When CH3OH* → CH3O* + H* on Ru(0001) precovered with 2.0 CH2CHCHCH2/nm² (supercell area of 1.02 nm²) is calculated with r2SCAN+rVV10//rev-vdW-DF2 (remark: the same calculation in rev-vdW-DF2 missed its lab check on clean surfaces' barriers; any barrier to entering the layer is left out), the energy of the transition state relative to the gas-phase reactant is -0.16 eV.

When the band of the wag of NH2 bonded to Si (the higher in wavenumber of 2 such; one mode per cell) at the reacting site after the step N-H* + MoO2Cl2 → N-MoO2Cl* + HCl on Si(100)-(2×1) surface made up of H–Si–Si–NH2 dimers with all NH2 groups on one side of the row (1.2 nm² surface cell) is calculated with r2SCAN+rVV10 (remark: the product may have lower forms), the harmonic wavenumber is 623 cm-1 and the harmonic wavenumber with D in place of H is 496 cm-1.

When the etch step (*N)3SiF + HF(g) → (*N)2SiF2 + *NH (HF breaking the Si-N back bond, with a neighbouring group of the surface as the proton's relay) on amorphous Si3N4 with 4.3 NH2 and 4.3 NH per nm² (at the Si that starts bonded to F at 1.60, N at 1.73, N at 1.76 and N at 1.78 Å, whose 1.78 Å bond breaks, 1.16 nm² cell) is calculated with r2SCAN+rVV10 (remark: its edge-sharing tetrahedra may be unusually reactive; one patch of a glass that a learned potential made; one site of one small amorphous model; the surface is metastable, as it has a lower form), the zero-point correction to the reaction energy (from the separated reactants to the product) is 0.13 eV.

When an ordered monolayer of the aminosilane C10H12F5NSi (O-H* + R-SiMe2(NMe2) → O-SiMe2R* + HNMe2, R = pentafluorophenyl) on α-quartz SiO2(0001) with 9.7 geminal silanols per nm² (2.44 molecules per nm², 2 per cell) is calculated with BEEF-vdW on rev-vdW-DF2 geometries (remark: not checked against measurements), the reaction energy per molecule (from the uncoated surface and the gas, negative if favourable) is -0.42 eV.